Computed values

| Formula | Symmetry | Case | Theory | Result |
|---|---|---|---|---|
| Co3Al4 | R-3m | (0001) surface | the study of adsorption in BEEF-vdW (on RPBE's structures) | σ_BEEF-vdW(ΔE_ads(O)) 0.31 eV; σ_BEEF-vdW(ΔE_ads(N)) 0.27 eV; Bayesian error estimate (BEEF-vdW) for the difference in nitrogen and oxygen adsorption energies 0.23 eV |
| KHf2Ta6C4Se8 | P-3m1 | (0001) surface, slab: large | the study of adsorption in BEEF-vdW (on RPBE's structures) | σ_BEEF-vdW(ΔE_ads(O)) 0.12 eV |
| Cd2Hf2Sc5B12 | #164 | (0001) surface, slab: large | the study of adsorption in BEEF-vdW (on RPBE's structures) | σ_BEEF-vdW(ΔE_ads(O)) 0.28 eV |
| Mo8Nb12Sc2Pd7Se8S32 | #160 | (0001) surface | the study of adsorption in BEEF-vdW (on RPBE's structures) | σ_BEEF-vdW(ΔE_ads(O)) 0.04 eV |
| Hf2Si3S | #63 | (010) surface, slab: large | the study of adsorption in BEEF-vdW (on RPBE's structures) | σ_BEEF-vdW(ΔE_ads(O)) 0.31 eV |
| Pt8Co | #139 | (301) surface | the study of adsorption in BEEF-vdW (on RPBE's structures) | σ_BEEF-vdW(ΔE_ads(O)) 0.23 eV; σ(E_ads) of CO from the BEEF-vdW ensemble 0.16 eV; BEEF-vdW ensemble uncertainty in the adsorption energy difference between O and CO 0.31 eV |
| D019 Ir3W | - | (0001) surface, slab: large | the study of adsorption in BEEF-vdW (on RPBE's structures) | σ_BEEF-vdW(ΔE_ads(O)) 0.27 eV; σ(E_ads) of CO from the BEEF-vdW ensemble 0.14 eV; BEEF-vdW ensemble uncertainty in the adsorption energy difference between O and CO 0.36 eV |
| TaZr5C6 | #12 | (10-1) surface | the study of adsorption in BEEF-vdW (on RPBE's structures) | σ_BEEF-vdW(ΔE_ads(O)) 0.14 eV |
| Pt (platinum) | #225 | (111) surface | the study of adsorption in BEEF-vdW (on RPBE's structures) | σ_BEEF-vdW(ΔE_ads(O)) 0.21 eV; σ(E_ads) of CO from the BEEF-vdW ensemble 0.24 eV; BEEF-vdW ensemble uncertainty in the adsorption energy difference between O and CO 0.30 eV |
| Cd2Hg4Hf6Sc15B36 | #12 | (001) surface, slab: large | the study of adsorption in BEEF-vdW (on RPBE's structures) | σ_BEEF-vdW(ΔE_ads(O)) 0.24 eV |
| Sc6SiS5 | #12 | (131) surface | the study of adsorption in BEEF-vdW (on RPBE's structures) | σ_BEEF-vdW(ΔE_ads(O)) 0.30 eV |
| Ru3Ti2O10 | #65 | (100) surface, slab: large | the study of adsorption in BEEF-vdW (on RPBE's structures) | σ_BEEF-vdW(ΔE_ads(O)) 0.38 eV; σ(E_ads) of OOH from the BEEF-vdW ensemble 0.35 eV; BEEF-vdW ensemble uncertainty in the adsorption energy difference between O and OOH 0.30 eV |
| 1T-TaSe2 | P-3m1 | (0001) surface, slab: large | the study of adsorption in BEEF-vdW (on RPBE's structures) | σ_BEEF-vdW(ΔE_ads(O)) 0.11 eV; σ(E_ads) of OOH from the BEEF-vdW ensemble 0.30 eV; BEEF-vdW ensemble uncertainty in the adsorption energy difference between O and OOH 0.19 eV |
| Ir3Ti2O10 | #65 | (100) surface, slab: large | the study of adsorption in BEEF-vdW (on RPBE's structures) | σ_BEEF-vdW(ΔE_ads(O)) 0.10 eV; σ(E_ads) of OOH from the BEEF-vdW ensemble 0.40 eV; BEEF-vdW ensemble uncertainty in the adsorption energy difference between O and OOH 0.33 eV |
| Ga2CuIr | #67 | (110) surface, slab: large | the study of adsorption in BEEF-vdW (on RPBE's structures) | σ_BEEF-vdW(ΔE_ads(O)) 0.29 eV; σ(E_ads) of CO from the BEEF-vdW ensemble 0.19 eV; BEEF-vdW ensemble uncertainty in the adsorption energy difference between O and CO 0.40 eV |
| MgPt4Sn7 | I-42m | (112) surface, slab: large | the study of adsorption in BEEF-vdW (on RPBE's structures) | σ_BEEF-vdW(ΔE_ads(O)) 0.59 eV; σ(E_ads) of CO from the BEEF-vdW ensemble 0.17 eV; BEEF-vdW ensemble uncertainty in the adsorption energy difference between O and CO 0.71 eV |